| Crystal | Case | Method | Remark | log10 of the uptake rate ratio of Ru(0001) to TiO2 at 150 °C | log10 of the uptake rate ratio of Ru(0001) to TiO2 at 250 °C | log10 of the uptake rate ratio of Ru(0001) to TiO2 at 350 °C |
|---|---|---|---|---|---|---|
| pristine Ru(0001) compared to a-TiO2 with a surface OH density of 4.1 per nm² | initial uptake of bis(ethylcyclopentadienyl)ruthenium after the inhibitor (dimethylamino)trimethylsilane (100 Pa; a full layer wherever it stays), precursor gas at 10 Pa | transition-state theory on r²SCAN+rVV10 (no better than guessing on published processes) | this method missed its lab check on sticking probabilities; first steps on ideal surfaces, not a film's selectivity; one patch of a glass that a learned potential made; this approach missed its lab check on selectivity; uptake on Ru(0001) is rough; uptake on TiO2 is rough | 41.2 | 33.2 | 27.7 |